Simulation summary

compound & case & theory & remark & P 2p XPS chemical shift vs. P on the Te site (q = -1) [eV] & P 2p BE shift due to initial-state effects, relative to the P-on-Te defect at q = -1 [eV] & core-hole screening contribution to the P 2p binding-energy shift with respect to substitutional P_Te with charge -1 [eV] \\
\hline
zincblende cadmium telluride & vacancy–P complex (v$_{Te}$–P$_{Te}$), charge +1, atom: P with 4 Cd at 2.46 to 2.54 Å, part of the defect & r2SCAN ΔSCF & such values missed their lab check, which had only other elements & 0.59 & 0.58 & 0.01 \\